Task: estimate the r2SCAN+D4 result for a (100)-oriented surface of cadmium mercury zinc selenide (CdHg2Zn2Se5) (I-4m2, #119) (t_film = 6.3 Å).
Answer: E_vac − E_VBM 5.6 eV

Q: What does DFT (PBEsol) give for a (100)-oriented surface of gallium aluminum nitride (Ga2Al5N7) (C2/m, #12) (t_film = 9.1 Å) (remark: doubtful: the cells may differ in a second way, such as a distortion that only some of them made, so their differences needn't come from the stated change)?
A: The E_vac − E_VBM is 5.0 eV.

Task: estimate the DFT (PBEsol) result for a (11-20)-oriented surface of potassium lithium lutetium antimonide (KLi2LuSb2) (P-3m1, #164) (t_film = 11.5 Å).
Answer: E_vac − E_VBM 3.6 eV

Q: What does HSE06 hybrid DFT give for the (10-10) surface of CoSnF6 (R-3) (6.0 Å film)?
A: The E_vac − E_VBM is 8.9 eV.

Q: What does r2SCAN meta-GGA give for a (001)-oriented surface of SnGeO4 (Pmmm, #47) (t_film = 9.8 Å)?
A: The E_vac − E_VBM is 7.0 eV.

Task: estimate the r2SCAN+D3(BJ) result for a (001)-oriented surface of magnesium cadmium oxide (MgCd4O5) (I4/m, #87) (t_film = 4.6 Å).
Answer: E_vac − E_VBM 5.0 eV

Q: What does r2SCAN+D4 give for a (001)-oriented surface of orthorhombic inverse perovskite Sr3SiO (t_film = 10.6 Å)?
A: The E_vac − E_VBM is 1.9 eV.

Q: What does DFT (PBEsol) give for a (010)-oriented surface of magnesium mercury sulfide (MgHgS2) (Pna2_1, #33) (t_film = 12.2 Å)?
A: The E_vac − E_VBM is 6.1 eV.

Q: What does HSE06 hybrid DFT give for a (11-20)-oriented surface of magnesium cadmium zinc telluride (MgCdZn2Te4) (R3m, #160) (t_film = 6.6 Å)?
A: The E_vac − E_VBM is 5.9 eV.

Q: What does HSE06 hybrid DFT give for a (100)-oriented surface of indium gallium tungsten oxide (InGaWO6) (P-42_1m, #113) (t_film = 7.0 Å) (remark: doubtful: the cells may differ in a second way, such as a distortion that only some of them made, so their differences needn't come from the stated change)?
A: The E_vac − E_VBM is 8.8 eV.

Q: What does TASK give for a (101)-oriented surface of Ra2TeH2 (I4/mmm, #139) (t_film = 4.2 Å)?
A: The E_vac − E_VBM is 3.0 eV.

Q: What does r2SCAN meta-GGA give for a (010)-oriented surface of β-SrHN (t_film = 9.7 Å)?
A: The E_vac − E_VBM is 2.8 eV.